Simulation summary

Calculations on magnesium hopping between interstitial positions in theta-Al2O3 (path: the lowest for long-range travel along one line, charge +2) with r2SCAN (remark: a rival form or path lies close; it may have changed its form; not checked against measurements) yield an E_m at -2% biaxial (001) in-plane strain of 0.962 eV.
Calculations on an In atom (bonded to 6 O; 3.76 Å from the defect) at interstitial H (charge -1; as a hydroxyl; nearest metals In at 2.5 Å, Zn at 2.7 Å, Zn at 2.7 Å, Zn at 2.7 Å and Zn at 2.7 Å) in amorphous 1:1:4 indium-gallium-zinc oxide with HSE06 on r²SCAN geometries (remark: such values missed their lab check, which had only other elements; a learned potential made the glass; metals trap two of the electrons, and in HSE06 such forms are almost never as stable as charge +1; includes a lasting rearrangement of the glass) yield a quadrupole coupling constant C_Q of ¹¹⁵In of 112 MHz.
Calculations on gaseous Ru(NHSiH2NHSiH2CH2CH3)Cp(CO)2 with ωB97X-D3(BJ) yield an electric dipole magnitude of 4.52 D.
With optB88-vdW on rev-vdW-DF2 geometries, we obtain for an ordered monolayer of the alcohol C4H10O (R-OH → RO* + ½ H2, R = butyl) on unmodified copper (111) (coverage 5.21 molecules nm⁻², 2 per surface cell) (remark: not checked against measurements; noisy by about 0.05 eV) a work function of the bare surface of 5.08 eV.